Simulation summary

Within r2SCAN with HSE06 band edges, a Pd dopant on a Ta site (Pd(Ta)) in B-Ta2O5 (C2/c) (remark: less sure for a partly filled d or f shell; the host's gap is unsure) is found to have an ε(2-/3-) − E_v of 2.99 eV and an E_c − ε(2-/3-) of 1.75 eV.

The Cl-vacancy pair (Cl(C)–Vac(Si)) in 4H-SiC (lowest-energy structure taken separately for each charge) was studied in HSE06 (remark: not checked against measurements), where its ε(0/-) − E_v equals 1.94 eV, its pressure derivative of the (0/-1) level position above the valence-band maximum equals 1 meV/GPa and its pressure coefficient of the energy separation from the (0/-1) level up to the CBM equals 2 meV/GPa.

Within DD-RSH-CAM, Pd in an interstitial position (Pd(i)) in Cd1 Te1 (remark: a lower state may be missing; spin-orbit coupling matters here, and is left out; less sure for a partly filled d or f shell; this method missed its lab check) is found to have an ε(+/0) − E_v of 0.42 eV and an E_c − ε(+/0) of 1.54 eV.

Substitutional S (S(C)) in diamond (C) (total spin moment of 0 μB in the 0 charge state and 1 μB in the -1 charge state) was studied in DD-r2SCAN, where its ε(0/-) − E_v equals 5.30 eV and its E_c − ε(0/-) equals 0.29 eV.

An As vacancy defect (Vac(As)) in Al1 As1 (total spin moment of 0 μB in the +3 charge state and 1 μB in the +2 charge state) was studied in r2SCAN (remark: one charge is never the lowest (negative U); this method missed its lab check), where its ε(3+/2+) − E_v equals 0.13 eV and its E_c − ε(3+/2+) equals 1.67 eV.

Within DD-r2SCAN, the F-Mg pair (F(O)–Mg(Si)) in α-quartz SiO2 (P3221) (total spin moment of 1 μB in the 0 charge state and 0 μB in the -1 charge state) is found to have an ε(0/-) − E_v of 3.72 eV and an E_c − ε(0/-) of 6.86 eV.

Within HSE06, the N-N pair (N(O)–N(O)) in argutite (GeO2) (lowest-energy structure taken separately for each charge) (remark: its two charges lie on unlike sites or axes; not checked against measurements) is found to have an ε(2+/0) − E_v of 1.45 eV, a pressure derivative of the (+2/0) level position above the valence-band maximum of -25 meV/GPa and a pressure coefficient of the energy separation from the (+2/0) level up to the CBM of 78 meV/GPa.

A Re dopant on an In site (Re(In)) in In1 Sb1 was studied in DD-RSH-CAM (remark: an unsure finite-size correction; spin-orbit coupling matters here, and is left out; less sure for a partly filled d or f shell; this method missed its lab check), where its ε(+/0) − E_v equals 0.15 eV and its E_c − ε(+/0) equals 0.29 eV.

Within DD-r2SCAN, the S-vacancy pair (S(O)–Vac(O)) in baddeleyite-type HfO2 (lowest-energy structure taken separately for each charge) (remark: its two charges lie on unlike sites or axes; not checked against measurements) is found to have an ε(2+/+) − E_v of 4.71 eV, a pressure derivative of the (+2/+1) level position above the valence-band maximum of -41 meV/GPa and a pressure coefficient of the energy separation from the (+2/+1) level up to the CBM of 49 meV/GPa.

substitutional Co on the Mo site next to Te vacancy in freestanding 2H-MoTe2 monolayer was studied in HSE06 (remark: such values missed their lab check), where its ε(2+/+) − E_v equals -0.17 eV, its E_c − ε(2+/+) equals 1.74 eV, its absolute (+2/+1) transition level (vacuum level = 0) equals -5.39 eV, its ε(+/0) − E_v equals 0.23 eV, its E_c − ε(+/0) equals 1.34 eV and its absolute (+1/0) transition level (vacuum level = 0) equals -4.98 eV.

Within HSE06, Mo in an interstitial position (Mo(i)) in orthorhombic Sb2Se3 (Pnma) (remark: a lower state may be missing; less sure for a partly filled d or f shell; a charge may not be stable; this method missed its lab check) is found to have an ε(5+/3+) − E_v of 0.21 eV, an E_c − ε(5+/3+) of 1.23 eV, an ε(2-/3-) − E_v of 1.27 eV, an E_c − ε(2-/3-) of 0.17 eV, an ε(3-/4-) − E_v of 1.30 eV and an E_c − ε(3-/4-) of 0.15 eV.

Within HSE06, interstitial Si in Mg3CdTe4 (P-43m) (an ordered alloy) (remark: a lower state may be missing; spin-orbit coupling matters here, and is left out; a charge may not be stable; the host's gap may be too narrow; this method missed its lab check) is found to have an ε(2+/+) − E_v of 1.27 eV, an E_c − ε(2+/+) of 1.48 eV, an ε(+/0) − E_v of 1.43 eV, an E_c − ε(+/0) of 1.32 eV, an ε(0/-) − E_v of 2.47 eV and an E_c − ε(0/-) of 0.29 eV.